Task: estimate the DFT (PBEsol) result for the (100) surface plane of tetragonal Co2 Pd1 Pt1 in P4/nmm, No. 129 (5.3 Å slab).
Answer: net magnetization 1.17 μB per atom

Q: What does HSE06+D3 give for orthorhombic Mg1 O3 Sn2 in Pmmn, No. 59?
A: The atomic volume is 17.3 Å³/atom.

Task: estimate the HSE06 hybrid DFT result for a (100) film of NiAgZn4 (about 13 Å thick ({001} on the underlying tetragonal axes), with Cd for the outermost Zn).
Answer: calculated E_gap 0.00 eV

Task: estimate the r2SCAN+rVV10 result for the (110) surface plane of cubic Al1 Cu1 Nb1 Ni1 in F-43m, No. 216 (10.6 Å slab).
Answer: workfunction 4.78 eV

Task: estimate the SevenNet-l3i5 (machine-learned potential) result for Cd substituting for Cu in Ba2CuZn in P63/mmc (1 in 8).
Answer: ΔE_sub -0.48 eV

Task: estimate the HSE06 hybrid DFT result for tetragonal Al5 Co1 Cu1 Pt1 in P4mm, No. 99.
Answer: density of states within about 0.2 eV of the Fermi energy 0.284 states/eV per atom, spin polarization around the Fermi energy 7.36 % and largest local magnetic moment (spin contribution) 1.246 μ_B

Task: estimate the HSE06 hybrid DFT result for Ru at the Sn position (RuSn) in Sr2PbO4-type cadmium orthostannate (1-in-4 replacement) (remark: doubtful).
Answer: calculated widest gap in the density of states around EF 1.371 eV

Q: What does DFT (PBEsol) give for As at the P position (AsP) (site 2 of 2) in triclinic P3 Se2 Te1 Y6 in P-1, No. 2 (1-in-9 replacement)?
A: The density of states within about 0.4 eV of the Fermi energy is 0.319 states/eV per atom.

Task: estimate the DFT (PBEsol) result for Hf at the Ti position (HfTi) (13-fold site) in tetragonal Co1 Rh3 Ti4 in P4/mmm, No. 123 (1-in-16 replacement).
Answer: density of states within about 0.4 eV of the Fermi energy 1.119 states/eV per atom, spin polarization around the Fermi energy 3.15 % and largest local magnetic moment (spin contribution) 0.692 μ_B

Q: What does HSE06 hybrid DFT give for the (111) surface of Ag3ZnIn8 in Pm-3m (3.8 Å film) (remark: doubtful)?
A: The density of states within about 0.2 eV of the Fermi energy is 0.188 states/eV per atom.

Q: What does r2SCAN meta-GGA give for As substituting for Se (site 4 of 4) in MgZn2Se2Te in P3m1 (1 in 12)?
A: The calculated widest gap in the density of states around EF is 1.286 eV and the calculated energy gap between occupied and unoccupied states is 0.000 eV.

Task: estimate the HSE06 hybrid DFT result for Si substituting for Sb (site 3 of 6) in InGa2Sb3 in P3m1 (1 in 18) (remark: doubtful: it includes the strain energy of another functional's geometry).
Answer: ΔE_sub 1.18 eV